amorphous GaZnO_x (Ga/Zn = 5/1), O atom (neighbours Ga at 1.88 Å (which has 4 O), Zn at 2.08 Å (4 O), Ga at 2.10 Å (4 O), Ga at 2.15 Å (6 O); 2.76 Å from the defect) at an O vacancy (charge +1; the missing O was bonded to 3 Ga and 1 Zn; nearest metals Ga at 1.6 Å, Ga at 1.9 Å, Zn at 2.6 Å, Ga at 2.8 Å and Ga at 3.6 Å) | LAK on r²SCAN geometries (remark: not checked against measurements; a learned potential made the glass; this form is never the stable one in HSE06) | ¹⁷O isotropic hyperfine coupling constant: -40.2 MHz | ¹⁷O hyperfine principal value (smallest in magnitude): -30.2 MHz | ¹⁷O hyperfine principal value (intermediate in magnitude): -30.4 MHz | largest-magnitude ¹⁷O A-tensor principal component: -60.0 MHz
amorphous InGaZnO4, O atom (neighbours Ga at 1.88 Å (which has 4 O), Zn at 1.96 Å (4 O), In at 2.11 Å (5 O), In at 2.19 Å (5 O); 3.05 Å from the defect) at an O vacancy holding one H (charge +1; as H on metal; the missing O was bonded to 1 In, 1 Ga and 1 Zn; nearest metals Zn at 1.9 Å, Ga at 2.0 Å, In at 2.2 Å, Ga at 2.6 Å and Ga at 2.9 Å) | LAK on r²SCAN geometries (remark: such values missed their lab check; a learned potential made the glass) | ¹⁷O QCC (C_Q): -1.95 MHz | quadrupole asymmetry parameter η: 0.43
gaseous MoCp(NH2), name: amido(cyclopentadienyl)molybdenum | CCSD(T)//ωB97X-D3(BJ) (remark: not checked against measurements; spin-contaminated) | vertical EA: 0.37 eV | adiabatic electron affinity: 0.54 eV | negative-ion vertical detachment energy: 0.54 eV
bare Ru(0001), surface Ru atom (bonded to H and 9 Ru, and to C of the adsorbate; 0.1 Å above the adsorbate-free surface's top heavy atom; one of 2 alike) beside the adsorbed product of the step Ru(EtCp)2 → C14H17Ru* + H* (Ru(EtCp)2 dissociates at a C-H bond of an ethyl's CH3), coverage 0.99 per nm² | r²SCAN+rVV10 (remark: the product may have lower forms) | d_Ru-H: 1.89 Å | min. Ru-Ru bond distance: 2.58 Å | longest Ru-Ru bond distance: 2.81 Å | Ru(surface)-C(adsorbate) bond distance: 2.16 Å
gas-phase EI fragmentation pathway TiCl4(OH2) + e⁻ → TiCl3(OH2) + Cl⁺ + 2e⁻ | PBE0-D3(BJ)//ωB97X-D3(BJ) (remark: not checked against measurements) | 0 K thermochemical threshold energy: 16.18 eV
isolated slab with 6 metal-atom layers built from bulk P21/c Hf0.5Zr0.5O2 in the (-111) orientation, Hf and Zr in alternate planes, bare, doped with 2 Gd for Hf and 1 O vacancy per 44 Å² cell, dopants in the outermost cation layer | r²SCAN on r²SCAN+rVV10 geometries (remark: the same calculation in r2SCAN+rVV10 missed its lab check) | ΔE_seg with respect to the film centre (negative favours segregation): -1.136 eV per Gd
splitting of surface-bound NH2NH into surface-bound NH2 and NH on the nitrogen-terminated (10-11) face of the epsilon phase of TaN | harmonic transition-state theory on optB88-vdW//rev-vdW-DF2 (remark: the same calculation in rev-vdW-DF2 missed its lab check on barriers) | log₁₀ of the forward rate constant kf (s⁻¹) at 200 °C: 11.1 | log₁₀ of the forward rate constant kf (s⁻¹) at 300 °C: 11.6 | log₁₀ of the forward rate constant kf (s⁻¹) at 400 °C: 11.9 | lg(k_rev/s⁻¹) at 300 °C, site-normalised, unit coverages: -16.3
OH-terminated α-cristobalite SiO2(101), 4.9 single SiOH/nm², reaction O-H* + Ru(EtCp)(dmpd) → O-Ru(EtCp)* + Hdmpd (first ligand exchange; dmpd = 2,4-dimethylpentadienyl), 1.63 nm² surface cell | HSE06-D3(BJ)//r²SCAN+rVV10 (remark: not checked against measurements) | binding energy before reaction (negative if bound): -1.08 eV | reaction energy from separated reactants to separated products: 1.37 eV | reaction energy for the lowest-energy site found, between separated reactants and separated products: 0.96 eV | ΔE_rxn from the separated reactants to the adsorbed products, prior to desorption: -0.45 eV | E_des (product): 1.82 eV
amorphous Si3N4 with 4.3 NH2 and 4.3 NH per nm², reaction [C2H3O2]* + Mo(PhEt)2 → [C2H3O2]Mo(PhEt)* + PhEt (Mo(PhEt)2 = bis(ethylbenzene)molybdenum) at a full inhibitor layer of acetic acid (bound by AcOH + NH2* → C2H3O2* + NH3; 4.3 per nm²), 1.16 nm² cell, gas at 10 Pa | transition-state theory on HSE06-D3(BJ)//r²SCAN+rVV10 (remark: not checked against measurements; crowded by its periodic images; from a constrained structure, not a true saddle; its edge-sharing tetrahedra may be unusually reactive; one patch of a glass that a learned potential made; the slab has a lower form; the top may be a constrained point on the way into the layer; with estimated vibrations) | Arrhenius activation energy of the reaction from the adsorbed state at 250 °C: 2.70 eV | log10 of the surface reaction rate constant relative to the adsorbed state, k in s⁻¹, T = 250 °C: -14.4
Pca2_1 HfO2 (010) slab in vacuum (8 cation layers), P ∥ c, 2 H2O(ads) per face, 26 Å² cell | HSE06 on r²SCAN+rVV10 geometries (remark: not checked against measurements; sensitive to the arrangement of H) | abs. face-to-face vacuum-level offset: 0.00 eV | IP − IP_bare (each from the bulk valence band edge and averaged over both faces): -0.52 eV
bare Mo(110), C atom (in C4H10Ga; bonded to 3 H and C; C-C 1.53 Å) of reacted GaEt3 (split into C4H10Ga (on Mo) and C2H5 (on Mo)), coverage 0.89 per nm² | PBEsol ΔSCF on r²SCAN+rVV10 geometries (remark: not checked against measurements; other products may be lower; a charge-transfer final state, so the main line may lie higher) | C 1s binding energy shift relative to C bonded to 3 H and C in gas-phase triethylgallium, after adding the work function of the adsorbate-free surface: -0.93 eV
amorphous Al2O3 surface with 7.2 F atoms per nm², RuO4 adsorbed, 1.11 nm² supercell | r²SCAN+rVV10 (remark: one patch of a glass that a learned potential made; the slab has a lower form) | change in surface dipole moment per simulation cell upon adsorption (positive when its positive end faces outward): 0.45 e Å | ZPE correction to the adsorption energy: 0.03 eV | adsorption entropy ΔS_ads at 250 °C and 1 bar, harmonic approximation: -153 J/(mol K)
initially bare Si(111), with adatoms and rest atoms (2×2), after adsorbing 10.4 H per nm², reaction H(g) → H(surface), 1.53 nm² cell | RPBE//r²SCAN+rVV10 (remark: r2SCAN+rVV10 missed its lab check on metals; a rebuilt layer, which a real surface needn't reach) | mean ΔE_rxn from zero up to this coverage: -2.92 eV
amorphous In-Ga-Zn-O (In:Ga:Zn = 5:1:3), O atom (neighbours Ga at 1.81 Å (which has 4 O), Zn at 1.93 Å (4 O), In at 2.08 Å (5 O); 2.86 Å from the defect) at an O vacancy holding one H (charge +1; as H on metal; the missing O was bonded to 2 In, 1 Ga and 1 Zn; nearest metals Ga at 2.0 Å, In at 2.3 Å, In at 2.5 Å, Zn at 2.5 Å and In at 3.4 Å) | r²SCAN ΔSCF (remark: not checked against measurements; a learned potential made the glass; without the cell's charged background, about 0.2 eV higher per unit of positive charge) | O 1s BE shift vs. mean O BE of the defect-free film: 0.50 eV
amorphous Ga-Zn oxide (Ga:Zn = 1:1), Zn atom (bonded to 4 O; 3.11 Å from the defect) at interstitial H (charge -1; as H on metal; nearest metals Zn at 1.7 Å, Zn at 1.8 Å, Ga at 2.5 Å, Zn at 3.1 Å and Ga at 3.3 Å) | LAK on r²SCAN geometries (remark: such values missed their lab check; a learned potential made the glass; usually not the lowest form at this charge) | ⁶⁷Zn NMR quadrupolar coupling parameter C_Q: 13.0 MHz
amorphous InZnO_x (In/Zn = 5/1), 102 O atoms, quenched sample no. 2, free of defects | r²SCAN with semicore states (remark: such values missed their lab check; a learned potential made the glass) | average absolute nuclear quadrupole coupling constant C_Q of ¹⁷O across all sites: 2.98 MHz | mean absolute ¹⁷O quadrupolar coupling constant C_Q over the 30 sites coordinated by 3 metal atoms: 4.47 MHz | mean absolute ¹⁷O quadrupolar coupling constant C_Q over the 71 sites coordinated by 4 metal atoms: 2.39 MHz